{"compound": "(100) Al2BaTe4 surface", "space_group": "P4/nbm, no. 125", "system": "slab thickness = 12.7 Å", "method": "BLYP+D3", "remark": "doubtful: it includes the strain energy of another functional's geometry", "E_surf [J/m^2]": 0.37}
{"compound": "Ti4Co7Ge6", "space_group": "Im-3m", "system": "Sb substituting for Co (6-fold site), 1 in 14", "method": "LDA", "electronic DOS in a window of about ±0.4 eV centered on the Fermi energy [states/eV per atom]": 1.049, "near-E_F spin polarization [%]": 0.21, "total magnetic moment per cell [μ_B]": 0.139, "maximum spin magnetic moment on a single atom [μ_B]": 0.008}